At the SevenNet-0+D3(BJ) (machine-learned potential) level, Al₆InSb₇ (#146) (remark: without LO-TO splitting) shows a highest Γ-point phonon frequency of 298 cm-1.

At the PET-OMAD-S (machine-learned potential) level, Sb9Se4S2 (P-1) (remark: without LO-TO splitting) shows a highest Γ-point phonon frequency of 207 cm-1.

At the HSE06 level, CoCu3Sn4 (P-3m1) (remark: without LO-TO splitting) shows a highest Γ-point phonon frequency of 230 cm-1.

According to PET-OMAD-S (machine-learned potential), MoV₇ (#123) (remark: without LO-TO splitting) has a highest Γ-point phonon frequency of 287 cm-1.

According to SevenNet-l3i5 (machine-learned potential), AgCuCl6 (R-3) (remark: doubtful: it relaxed to a cell whose proportions differ from the given one's by over 8%; without LO-TO splitting) has a highest Γ-point phonon frequency of 263 cm-1.

At the BEEF-vdW level, Cd₅BeS₄Te₂ (#156) (remark: without LO-TO splitting) shows a highest Γ-point phonon frequency of 548 cm-1.

According to PET-OMat-S (machine-learned potential), Ti3GaC (Pm-3m) (remark: without LO-TO splitting) has a highest Γ-point phonon frequency of 702 cm-1.

At the PBEsol level, Ca₂CN₂H₂ (#164) (remark: without LO-TO splitting) shows a highest Γ-point phonon frequency of 2115 cm-1.

At the PBEsol level, SbTeO (#139) (remark: without LO-TO splitting) shows a highest Γ-point phonon frequency of 335 cm-1.

According to PET-OMat-S (machine-learned potential), ScIn3C3 (P63/mmc) (on the lattice of ScGa3C3) (remark: without LO-TO splitting) has a highest Γ-point phonon frequency of 833 cm-1.

At the PBEsol level, AgPt₇ (#225) (remark: without LO-TO splitting) shows a highest Γ-point phonon frequency of 218 cm-1.

According to SevenNet-l3i5 (machine-learned potential), In₄AgNi (#123) (remark: without LO-TO splitting) has a highest Γ-point phonon frequency of 147 cm-1.

At the SevenNet-l3i5 (machine-learned potential) level, a 2D sheet of indium monotelluride (InTe) (remark: without LO-TO splitting) shows a highest Γ-point phonon frequency of 186 cm-1.

According to r²SCAN, MgSc2Fe (P4/mmm) (+2% biaxial strain in the (001) plane) (remark: without LO-TO splitting) has a highest Γ-point phonon frequency of 289 cm-1.

According to LDA, CdSbAs (#156) (remark: without LO-TO splitting) has a highest Γ-point phonon frequency of 165 cm-1.

According to HSE06, MgCo4Zn3 (P4/mmm) (remark: without LO-TO splitting) has a highest Γ-point phonon frequency of 335 cm-1.

According to PBEsol, IrSb (#186) (remark: without LO-TO splitting) has a highest Γ-point phonon frequency of 237 cm-1.

According to PET-OMAD-S (machine-learned potential), Pb₅In₂ (#166) (remark: without LO-TO splitting) has a highest Γ-point phonon frequency of 86 cm-1.

At the PET-MAD-S 1.6 (machine-learned potential) level, GaAl2B2As5 (R3m) (remark: without LO-TO splitting) shows a highest Γ-point phonon frequency of 656 cm-1.

At the MACE-MPA-0 (machine-learned potential) level, tetragonal scheelite lutetium niobate (remark: without LO-TO splitting) shows a highest Γ-point phonon frequency of 774 cm-1.

According to PBEsol, NiPtFe₆ (#225) (remark: without LO-TO splitting) has a highest Γ-point phonon frequency of 326 cm-1.

According to PET-OMAD-S (machine-learned potential), Ga₄BNAs₄ (#44) (remark: without LO-TO splitting) has a highest Γ-point phonon frequency of 627 cm-1.

At the PBEsol level, RbUO3Cl (P21/m) (+3% uniaxial strain along [100], other dimensions held) (remark: without LO-TO splitting) shows a highest Γ-point phonon frequency of 815 cm-1.

At the HSE06 level, Al₅PdTb (#123) (remark: without LO-TO splitting) shows a highest Γ-point phonon frequency of 345 cm-1.

According to PBEsol, HgCdSSe (#156) (remark: without LO-TO splitting) has a highest Γ-point phonon frequency of 256 cm-1.

According to PET-OMAD-S (machine-learned potential), Sc3RuIr2In3 (P-62m) (remark: without LO-TO splitting) has a highest Γ-point phonon frequency of 244 cm-1.

According to optPBE-vdW, AlIn₅P₃Sb₃ (#156) (remark: without LO-TO splitting) has a highest Γ-point phonon frequency of 399 cm-1.

At the HSE12s level, Co₃MoB₂ (#191) (remark: without LO-TO splitting) shows a highest Γ-point phonon frequency of 774 cm-1.

According to PBEsol, Lu₂CN₂O₂ (#164) (remark: without LO-TO splitting) has a highest Γ-point phonon frequency of 2118 cm-1.

At the PET-OMat-S (machine-learned potential) level, Al₃Cu₂Sc (#191) (remark: without LO-TO splitting) shows a highest Γ-point phonon frequency of 487 cm-1.

At the HISS level, UKF₆ (#148) (remark: doubtful; without LO-TO splitting) shows a highest Γ-point phonon frequency of 628 cm-1.

According to PET-OMAD-S (machine-learned potential), InCaI₃ (#160) (remark: without LO-TO splitting) has a highest Γ-point phonon frequency of 173 cm-1.